Simulation summary

Co (space group P63/mmc), cleavage fracture on a (0001) plane decorated with Zr_Co substitutional defects, 4.78 Zr per nm² or 1 per 4 primitive cells of the plane, neutral cell, cut between atomic planes 1.98 Å apart / r2SCAN on rescaled PBEsol geometries (remark: not checked against measurements) / change in the rigid work of separation per Zr atom (from the pure crystal's): -0.39 eV / peak traction (in rigid separation, estimated at PBEsol's peak opening): 30.1 GPa / relative change in the peak traction (from the pure crystal's, estimated at PBEsol's peak opening): -13.4 %